First-principles data

Crystal, Symmetry, System, experimental value, Functional, Elastic stiffness constant C11 [GPa], Elastic stiffness constant C12 [GPa], Elastic stiffness constant C13 [GPa], Elastic stiffness constant C33 [GPa], Elastic stiffness constant C44 [GPa]
ZrSiS4, "R-3m, no. 166", -, -, PET-OMat-S (machine-learned potential), 83.78, 112.6, 60.05, 80.30, 24.39
Bi2O2S, I4/mmm, on the lattice of Bi2O2Se, -, DFT (PBE), 135.6, 52.53, 25.13, 106.6, -22.35
B2 nickel monoaluminide, -, -, "C11 212 GPa (B2, single crystal, 298 K), C12 143 GPa (B2, single crystal, 298 K), C44 116.8 GPa (single crystal)", EAM (force field), 114.2, 95.87, 95.28, 74.68, 64.40
SnSiC2, "P-6m2, no. 187", on the lattice of GeSiC2, -, rev-vdW-DF2, 572.0, 424.3, 29.87, 35.28, -18.04
PbZnSeTe, "R3m, no. 160", -, -, PET-OMat-S (machine-learned potential), 7.96, 62.30, 0.77, 18.28, -40.41
CsNaSnN2, "P-4m2, no. 115", -, -, PET-OMat-S (machine-learned potential), 65.25, 43.06, 18.21, 59.59, -2.56
sodium calcium orthosilicate (Na2CaSiO4), "I-42m, no. 121", -, -, SevenNet-0 (machine-learned potential), 138.2, -4.81, 42.83, 154.6, 6.91
Zn2SbI, P3m1, -, -, MACE-MPA-0+D3(BJ) (machine-learned potential), 51.53, 38.05, 8.67, 30.78, -3.95